Computed values

r2SCAN+U run on CrVO4-type FeO4V(010), outermost layer a half-occupied layer of Fe, subsurface 2 O, from the bulk band edges finished: E_vac − E_CBM = 6.01 eV
r²SCAN run on Ba2Au3 [Cmcm], (010) surface, ending in Ba over Au finished: workfunction = 2.11 eV
r²SCAN run on luzonite Ga3AlAs4 [P-43m], Al and Ga on each other's sites, charge: 0 finished: close anti-site pair energy = -0.01 eV
r²SCAN run on BFeSi(11-1) [No. 12], outermost layer Si, subsurface B finished: average surface stress (f_xx + f_yy)/2 (positive in tension) = -0.7 N/m
r2SCAN with HSE06 band edges run on kesterite Ag2GeS4Zn, vanadium substitutional on zinc, in the growth that favours it most finished: energy of defect formation with the Fermi level at the gap centre = 0.63 eV
HSE run on AgCdCuSe4Si [No. 82], phosphorus substitutional on silicon (P_Si) finished: (0/+) CTL above the VBM = 1.25 eV, (0/+) CTL below the CBM = 0.12 eV
r²SCAN run on Ga5Lu3O12 garnet, self-trapped electron polaron (remark: no self-trapped carrier was found) finished: self-trapping energy = 0.00 eV
HSE run on LiTaO3 [R3c], Hf migration by the interstitial mechanism, rhombohedral, charge +4 finished: migration barrier in the (0 0 1) plane = 4.49 eV
r2SCAN+U run on CoCs2F6K(001) [No. 71], outermost layer KCoF4, subsurface F, from the bulk band edges finished: ionization energy = 7.12 eV
r2SCAN+rVV10 run on GeLaSe4Tl [No. 61] finished: convex hull distance ΔE_hull = 0.0 meV atom⁻¹, cohesive energy per atom = 4.20 eV atom⁻¹, D_calc = 6.18 g/cm3, formation enthalpy with spin-orbit coupling = -1.111 eV atom⁻¹
r²SCAN run on Hf3NbC2N2 [R-3m], (0001) surface, ending in half a plane of Hf over N finished: out-of-plane displacement of outer hafnium atoms (positive away from the slab centre) = -0.23 Å
DD-RSH-CAM run on Al5C3N [No. 186], oxygen substitutional on nitrogen (O_N) finished: (0/+) CTL above the VBM = 1.86 eV, (0/+) CTL below the CBM = 0.03 eV
r2SCAN with HSE06 band edges run on wolframite-type InO4V [No. 13], tin substitutional on indium (Sn_In), in the growth that favours it most (remark: further charges may be stable) finished: E_form at the VBM (q = +1) = -2.13 eV, E_form at the VBM (q = 0) = 0.56 eV
r²SCAN run on V3Se3Te [No. 12], chemically disordered alloy finished: average V–Se bond length = 2.60 Å, average V–Te bond length = 2.74 Å
r2SCAN with HSE06 band edges run on BeP2Si [No. 122], silicon vacancy defect (v_Si) (remark: further charges may be stable) finished: zero-phonon line energy E_ZPL for capture of an electron by the defect with charge +1 = 0.94 eV, relaxation energy for electron capture in charge state +1 = 0.38 eV, mean energy of the phonons coupled to electron capture by a center of charge +1 = 33 meV, Huang–Rhys factor (lower bound) for electron capture in the +1 charge state = 11.4, classical barrier for nonradiative electron capture in the +1 charge state = 0.21 eV, emission peak energy for radiative electron capture in charge state +1 = 0.56 eV
HSE run on sinoite (N2OSi2), vacancy-fluorine pair (v_O–F_O) finished: metastable (2+/3+) CTL above the VBM = 1.24 eV, metastable (2+/3+) CTL below the CBM = 5.37 eV, metastable (+/2+) CTL above the VBM = 0.50 eV, metastable (+/2+) CTL below the CBM = 6.10 eV, metastable (0/+) CTL above the VBM = 4.78 eV, metastable (0/+) CTL below the CBM = 1.83 eV
r2SCAN with HSE06 band edges run on As2CdF13H [No. 14], indium substitutional on cadmium (In_Cd) finished: unpaired electron number in the q = +1 state = 0.00, unpaired electron number in the q = 0 state = 1, unpaired electron number in the q = -1 state = 0.00
r²SCAN run on Cl3La4NS3 [No. 186], neutral sulfur vacancy defect (v_S), S-rich finished: unrelaxed E_form = 4.77 eV, ΔM_tot = 0.0 μ_B
r2SCAN+rVV10 run on As3Ca5(10-11) [No. 193], outermost layer a half-occupied layer of Ca, subsurface As finished: out-of-plane displacement of outer calcium atoms (positive away from the slab centre) = -0.46 Å
r2SCAN with HSE06 band edges run on SrAgP [P63/mmc], Cd on Ag's site, in the growth that favours it most finished: energy of defect formation with the Fermi level at the gap centre = 0.89 eV
r2SCAN with HSE06 band edges run on Tb3Cu3Sb4 [I-43d], Tb vacancy (remark: 4f levels left out) finished: (-/0) CTL above the VBM = 0.01 eV, (-/0) CTL below the CBM = 0.56 eV, (2-/-) CTL above the VBM = 0.05 eV, (2-/-) CTL below the CBM = 0.52 eV, (3-/2-) CTL above the VBM = 0.12 eV, (3-/2-) CTL below the CBM = 0.46 eV
r2SCAN with HSE06 band edges run on V2WO8 [Cm], V on W's site finished: unpaired electron number in the q = +2 state = 1, unpaired electron number in the q = +1 state = 0.00, unpaired electron number in the q = -1 state = 0.00
r²SCAN run on BaF4 [P21/m], (011) surface, ending in half a plane of F over half a plane of F and F, from the bulk band edges finished: E_vac − E_CBM = 6.84 eV
r2SCAN+U run on inverse trirutile O6V2W(001), outermost layer VO2, subsurface WO2 finished: surface energy = 1.43 J/m2
HSE run on monoclinic O2Zr [No. 14], tin diffusing interstitially, charge state +4 finished: migration energy barrier along the [1 0 1] direction = 2.05 eV
r2SCAN with HSE06 band edges run on gamma-B3BiO6 [No. 14], beryllium substitutional on boron (Be_B), site 4e at 0.32 0.66 0.79 (remark: further charges may be stable) finished: zero-phonon line energy E_ZPL for capture of an electron by the defect with charge 0 = 3.84 eV, relaxation energy for electron capture in charge state 0 = 1.38 eV, mean energy of the phonons coupled to electron capture by a center of charge 0 = 89 meV, classical barrier for nonradiative electron capture in the 0 charge state = 1.10 eV, emission peak energy for radiative electron capture in charge state 0 = 2.46 eV, FWHM at 300 K of the luminescence from electron capture by a centre of charge 0 = 0.85 eV
r2SCAN+rVV10 with HSE06 band edges run on C3H4BN2Cl3 [No. 2], chlorine vacancy defect (v_Cl), site 2i at 0.26 0.25 0.94, in equilibrium with the phases into which the crystal would decompose finished: energy of defect formation with the Fermi level at the gap centre = 2.58 eV
r²SCAN run on GeRuSc(10-10) [No. 189], outermost layer Sc, subsurface Ge finished: average surface stress (f_xx + f_yy)/2 (positive in tension) = 2.8 N/m
r2SCAN with HSE06 band edges run on Aurivillius-phase Bi2O9SrTa2 [No. 36], tantalum vacancy defect (v_Ta), in the growth that favours it most finished: E_form at the VBM (q = +1) = 5.41 eV, E_form at the VBM (q = 0) = 6.21 eV, E_form at the VBM (q = -1) = 7.57 eV, E_form at the VBM (q = -2) = 9.13 eV, E_form at the VBM (q = -5) = 14.52 eV
r²SCAN run on BaSn3O4 [P-62c], (10-10) surface, ending in Sn over 2 O, from the bulk band edges finished: ionization energy = 5.15 eV
r²SCAN run on BaNiS2 [No. 129], neutral barium vacancy defect (v_Ba), Ba-rich finished: formation enthalpy = 6.26 eV
r2SCAN with HSE06 band edges run on Mo2O7Zn [No. 4], lithium substitutional on zinc (Li_Zn), in the growth that favours it most finished: E_form at the VBM (q = +1) = 0.84 eV, E_form at the VBM (q = 0) = 1.96 eV, E_form at the VBM (q = -1) = 3.22 eV